Calculated properties

When one Ne atom on free-standing graphene with a 16-atom hole (four rings, fused as in pyrene) whose 10 rim atoms are replaced by O is calculated with rev-vdW-DF2 on r2SCAN+rVV10 geometries (remark: r2SCAN+rVV10 missed its lab check on the few such cases measured), the adsorption energy (in its physisorption well, negative if bound) is -0.033 eV.